TiMoCu (P4/nmm), Hf substituting for Ti, 1 in 8 | HSE | density of states within about 0.4 eV of the Fermi level 0.396 states/eV per atom
Ba2Pd3In (R-3m), neutral Pd_In center, 24-atom supercell | WC | density of states within about 0.4 eV of the Fermi level 0.438 states/eV per atom
Ti3AuAl2 (P4/mmm), neutral H_i center, 24-atom supercell | MN15-L | density of states within about 0.4 eV of the Fermi level 0.779 states/eV per atom
WAlO4 (Cmmm) | r²SCAN-L | density of states within about 0.4 eV of the Fermi level 0.183 states/eV per atom
Co3Pd (P4/mmm), neutral Co-on-Pd antisite, 32-atom cell | r²SCAN+rVV10 | density of states within about 0.4 eV of the Fermi level 0.801 states/eV per atom | spin polarisation near the Fermi level -66.37 % | net spin moment of the cell 49.94 μB | largest spin moment on one atom 2.077 μB
Ta2MoSe4Te2 (P3m1), neutral Ta_Mo center, 36-atom supercell | rVV10 (remark: doubtful: the cells may differ in a second way, such as a distortion that only some of them made, so their differences needn't come from the stated change) | density of states within about 0.4 eV of the Fermi level 0.623 states/eV per atom
Nb2CrMn (P4/mmm), neutral V_Nb center, 32-atom supercell | BLYP | density of states within about 0.4 eV of the Fermi level 1.026 states/eV per atom
PdAu9Ag2 (P4/mmm) | r²SCAN+SOC | density of states within about 0.4 eV of the Fermi level 0.296 states/eV per atom
CaMg8Pd4 (C2/m), Ag_Pd center, 1-in-8 replacement | r²SCAN+D3(BJ)-ATM | density of states within about 0.4 eV of the Fermi level 0.409 states/eV per atom
δ-WN (P-6m2) | r²SCAN+SOC | density of states within about 0.4 eV of the Fermi level 0.514 states/eV per atom
ZrNi6Si6 (P6/mmm) | LAK (remark: doubtful: the average over energy may be far from the value at the Fermi level itself, and can even change the other way) | density of states within about 0.4 eV of the Fermi level 0.532 states/eV per atom
HfNbWC3 (P3m1) | LDA | density of states within about 0.4 eV of the Fermi level 0.340 states/eV per atom
Mg5Rh2Pt (Pbam) | HISS | density of states within about 0.4 eV of the Fermi level 0.298 states/eV per atom
L12 Pt3Al, Cr_Al center, 1-in-8 replacement | OFR2 | density of states within about 0.4 eV of the Fermi level 0.684 states/eV per atom | spin polarisation near the Fermi level 15.03 % | net spin moment of the cell 2.84 μB | largest spin moment on one atom 2.824 μB
Fe2Pt3Ni3 (Pmmm), neutral Pt-on-Fe antisite, 32-atom cell | r²SCAN | density of states within about 0.4 eV of the Fermi level 0.658 states/eV per atom | spin polarisation near the Fermi level -54.38 % | net spin moment of the cell 37.95 μB | largest spin moment on one atom 3.431 μB
Ca4LaY3Te7S (P1), close pair | GGA-PBEsol | density of states within about 0.4 eV of the Fermi level 0.412 states/eV per atom | interaction energy of the pair (negative for attraction) -0.119 eV
Zr5Ti2N7 (I4/mmm), Ta_Zr center (site 2 of 3), x_Ta = 4% | r²SCAN+SOC | density of states within about 0.4 eV of the Fermi level 0.390 states/eV per atom
L10 PtMn, vanadium-on-platinum substitution, 1-in-16 replacement | mBEEF | density of states within about 0.4 eV of the Fermi level 0.436 states/eV per atom | spin polarisation near the Fermi level 7.61 % | net spin moment of the cell 2.745 μB | largest spin moment on one atom 3.934 μB
MnPd3Ga2 (P4/mmm), neutral Mn_Ga center, 24-atom supercell | OFR2 | density of states within about 0.4 eV of the Fermi level 0.449 states/eV per atom | spin polarisation near the Fermi level -17.43 % | net spin moment of the cell 21.91 μB | largest spin moment on one atom 4.036 μB
Mn2Fe5Ni7 (P4/mmm), Co substituting for Ni (site 1 of 4), 7.14% Co | GGA-PBEsol | density of states within about 0.4 eV of the Fermi level 1.040 states/eV per atom | spin polarisation near the Fermi level 3.60 % | net spin moment of the cell 36.22 μB | largest spin moment on one atom 2.539 μB
FeTi2Si2 (C2/m), Ga_Si center (next to 3 Fe, 1 Si and 5 Ti), 1-in-12 replacement | TM (remark: doubtful: the average over energy may be far from the value at the Fermi level itself, and can even change the other way) | density of states within about 0.4 eV of the Fermi level 0.656 states/eV per atom
Y2Rh3PdIn2 (P3m1), neutral Pd_Y center (next to 6 In, 1 Pd and 7 Rh), 32-atom supercell | r²SCAN | density of states within about 0.4 eV of the Fermi level 0.616 states/eV per atom
ScZrSi (P31m), Ge_Si center (next to 6 Sc and 3 Zr), 1-in-18 replacement | r²SCAN+SOC | density of states within about 0.4 eV of the Fermi level 0.992 states/eV per atom
Ca2Zn3In (Cm) | r²SCAN | density of states within about 0.4 eV of the Fermi level 0.441 states/eV per atom
Ta6GaSb (Pm-3), neutral V_Ga center, 32-atom supercell | HSE | density of states within about 0.4 eV of the Fermi level 0.797 states/eV per atom
Ti3NiAg2Al15 (Cm) | HSEsol | density of states within about 0.4 eV of the Fermi level 0.349 states/eV per atom | energy of mixing from TiNiAl5 and TiAgAl5 in the R3m structure 12.49 meV/atom
Zr6AgGa (Pm-3) | BEEF-vdW | density of states within about 0.4 eV of the Fermi level 1.019 states/eV per atom
Ba2IrAgN (P4/mmm) | r²SCAN | density of states within about 0.4 eV of the Fermi level 0.375 states/eV per atom
TiTaW2Mo4 (R-3m), Nb_Ti center, x_Nb = 25% | r²SCAN+rVV10 | density of states within about 0.4 eV of the Fermi level 0.575 states/eV per atom
TaCo2Al (Fm-3m), Ir substituting for Co, 1 in 16 | HSE12s | density of states within about 0.4 eV of the Fermi level 0.281 states/eV per atom | spin polarisation near the Fermi level -17.10 % | net spin moment of the cell 19.81 μB | largest spin moment on one atom 1.792 μB
NaCl-type ScSe, Li_Sc center, 1-in-16 replacement | r²SCAN+rVV10 | density of states within about 0.4 eV of the Fermi level 0.554 states/eV per atom
Au4Ag7Sb (C2/m) | MGGAC | density of states within about 0.4 eV of the Fermi level 0.248 states/eV per atom